Calculated properties

HfSe4V (Pc), +1.5% (001) biaxial strain by DFT (r2SCAN) -> magnetic moment per atom 0.17 μ_B/atom
CaNi7Cd2In4 (Ibam) by DFT-PBE -> magnetic moment per atom 0.00 μ_B/atom
GdScTe2 (R-3m), uniaxial [1-100] strain of +0.8% by DFT-PBE -> magnetic moment per atom 1.68 μ_B/atom
Fe2SiO4 (iron orthosilicate) (Fmm2), applied [010]–[100] shear of +6.75% by DFT-PBE -> magnetic moment per atom 0.00 μ_B/atom